Computed values

We ran r²SCAN+rVV10 on the reaction MoCp2H2 → MoH(C5H5)2* + H* (MoCp2H2 = bis(cyclopentadienyl)dihydridomolybdenum) on clean Ru(0001) (simulation cell cross-section 1.01 nm²) (remark: a structure isn't fully relaxed) and found that its net Bader charge of the reacting Ru atom at the TS is -0.06 e, its net Bader charge of the reacting Mo atom at the TS is 1.31 e and its net Bader charge of the reacting H atom at the TS is -0.22 e.